Task: estimate the DFT (PBEsol) result for Eu2Rh2Al8Si3Ge [I4mm].
Answer: V/N 17.7 Å³/atom

Task: estimate the rVV10 result for RhSbSe4 [C2/m].
Answer: V/N 24.5 Å³/atom

Task: estimate the PET-OMat-S (machine-learned potential) result for LaEu2Al6Ge6 [P-31m].
Answer: V/N 22.5 Å³/atom

Task: estimate the DFT (PBEsol) result for Cs2TcFCl5 [I4mm].
Answer: V/N 28.0 Å³/atom

Task: estimate the DFT (PBEsol) result for NdIr2Ge2 [P4/nmm].
Answer: V/N 17.7 Å³/atom

Q: What does r2SCAN+rVV10 give for Ge2TeSeS5 [Cm]?
A: The V/N is 22.0 Å³/atom.

Q: What does PET-OMat-S (machine-learned potential) give for Sn4RuP4 [P1]?
A: The V/N is 22.6 Å³/atom.

Q: What does TM give for CuGa2PS2 [I-4m2]?
A: The V/N is 19.0 Å³/atom.